SnNb2C MAX phase (P63/mmc) was studied in AM05, where its a-axis length equals 3.223 Å and its lattice constant c equals 13.771 Å. In the lab, SnNb2C (P63/mmc) shows a = 3.241, c = 13.802 Å (211 MAX phase).
Al3Sc2Y3O12 (Ia-3d) was studied in revPBE+D3, where its a-axis length equals 12.337 Å. Measurements on Al3Sc2Y3O12 (Ia-3d) find a = 12.271 Å (garnet).